Computed values

r²SCAN run on low-density a-InGaZnO4 (ρ = 5.24 g/cm³), O atom (bonded to 1 Ga and 3 Zn; 3.49 Å from the defect) at interstitial H (charge +1; as a hydroxyl; nearest metals Ga at 2.3 Å, Zn at 2.6 Å, In at 2.6 Å, Zn at 3.1 Å and Zn at 3.4 Å) (remark: not checked against measurements; a learned potential made the glass; without the cell's charged background, about 0.2 eV higher per unit of positive charge; with the core hole its sign may differ) finished: initial-state O 1s binding-energy shift (relative to its element's mean in the defect-free film) = 0.05 eV, initial-state O 1s binding-energy shift (relative to the same atom without the defect) = 0.19 eV
r²SCAN run on amorphous InGaZnO_x (In/Ga/Zn molar ratio 2/2/1), O atom (bonded to 1 In and 2 Ga; 2.86 Å from the defect) at interstitial H (charge +1; as a hydroxyl; nearest metals Ga at 2.3 Å, Ga at 2.5 Å, Ga at 2.5 Å, In at 2.6 Å and Zn at 3.0 Å) (remark: not checked against measurements; a learned potential made the glass; without the cell's charged background, about 0.2 eV higher per unit of positive charge; with the core hole its sign may differ) finished: initial-state O 1s binding-energy shift (relative to its element's mean in the defect-free film) = 0.11 eV, initial-state O 1s binding-energy shift (relative to the same atom without the defect) = 0.14 eV
r²SCAN run on amorphous In-Zn-O with In:Zn = 1:1, O atom (bonded to 2 In and 2 Zn; 2.76 Å from the defect) at an O vacancy (charge +2; the missing O was bonded to 3 In and 1 Zn; nearest metals In at 2.1 Å, Zn at 2.5 Å, In at 2.6 Å, In at 2.6 Å and In at 3.5 Å) (remark: not checked against measurements; a learned potential made the glass; includes a lasting rearrangement of the glass; without the cell's charged background, about 0.2 eV higher per unit of positive charge; with the core hole its sign may differ) finished: initial-state O 1s binding-energy shift (relative to its element's mean in the defect-free film) = 0.30 eV, initial-state O 1s binding-energy shift (relative to the same atom without the defect) = 0.14 eV
r²SCAN run on amorphous In-Ga-O with In:Ga = 1:1, O atom (bonded to 2 In and 1 Ga; 3.17 Å from the defect) at interstitial H (charge +1; as a hydroxyl; nearest metals In at 2.6 Å, Ga at 2.8 Å, In at 2.8 Å, Ga at 3.0 Å and Ga at 3.0 Å) (remark: not checked against measurements; a learned potential made the glass; without the cell's charged background, about 0.2 eV higher per unit of positive charge; with the core hole its sign may differ) finished: initial-state O 1s binding-energy shift (relative to its element's mean in the defect-free film) = -0.15 eV, initial-state O 1s binding-energy shift (relative to the same atom without the defect) = 0.02 eV